Calculations on a sulfur monovacancy in Cu2S (copper sulfide) (No. 96) with r²SCAN with HSE06 band edges yield a (0/−1) thermodynamic transition level above the valence band edge of 1.62 eV and a (0/−1) thermodynamic transition level below the conduction band edge of 0.12 eV.
Calculations on the (10-10) surface of K2TiF6 (potassium titanium fluoride) (No. 164) (K termination above F, from the bulk band edges) with r2SCAN meta-GGA yield an ionisation energy of 7.89 eV.
Calculations on a chromium dopant on a copper site in Y3CuSiS7 (No. 173) with r²SCAN with HSE06 band edges (remark: further charges may be stable) yield an emission FWHM at 300 K for hole capture in charge state +1 of 0.44 eV.
Calculations on the (130) surface of Ba4Y2Cu5FeO14 (Cmmm) (ending in half a plane of O over half a plane of O, O and O) with r2SCAN meta-GGA yield an E_vac − EF of 5.31 eV.
With r²SCAN with HSE06 band edges, we obtain for a beryllium monovacancy in Ag2BeSiS4 (No. 82) (remark: further charges may be stable) a N_unpaired (q = +2) of 0.00, a N_unpaired (q = +1) of 1, a N_unpaired (q = 0) of 0.00 and a N_unpaired (q = -2) of 0.00.
With HSE06 hybrid DFT, we obtain for a silicon dopant on a scandium site in cubic Sc2O3 a metastable (+1/0) thermodynamic transition level above the valence band edge of 5.36 eV, a metastable (+1/0) thermodynamic transition level below the conduction band edge of 0.34 eV, a metastable (0/−1) thermodynamic transition level above the valence band edge of 4.81 eV and a metastable (0/−1) thermodynamic transition level below the conduction band edge of 0.89 eV.
With HSE06 hybrid DFT, we obtain for the beryllium–hydrogen complex (Be_Al–H_i) in wurtzite AlN (No. 186) a metastable (−1/−2) thermodynamic transition level above the valence band edge of 2.95 eV and a metastable (−1/−2) thermodynamic transition level below the conduction band edge of 2.65 eV.
With r²SCAN with HSE06 band edges, we obtain for a lanthanum monovacancy in LaCuHf2N4 (lanthanum copper hafnium nitride) (No. 63) (in equilibrium with the competing phases the host would decompose into) a formation energy (EF = Eg/2) of 3.31 eV.